Computed values

Cs (Im-3m, No. 229) by PBEsol => elastic tensor component C44 1.48 GPa, Poisson's ratio νH in the Hill approximation 0.349 [expt.: C44 = 1.48 GPa (bcc, single crystal, 78 K), Poisson's ratio = 0.295 (bcc, 298 K)]
RuCu2Al (Fm-3m, No. 225) by MACE-MPA-0 (machine-learned potential) (remark: without LO-TO splitting) => top zone-centre optical mode 268 cm-1
KLaTi2O6 (Pmm2, No. 25) by r2SCAN => calculated energy band gap 2.39 eV
La3Ni2 (R-3, No. 148) by r2SCAN => calculated density 6.995 g/cm^3, nearest-neighbor distance averaged over all atoms 2.828 Å, unit-cell edge length a 8.876 Å, lattice parameter c 16.72 Å, mean distance between the nickel site and the 9 closest atoms 3.020 Å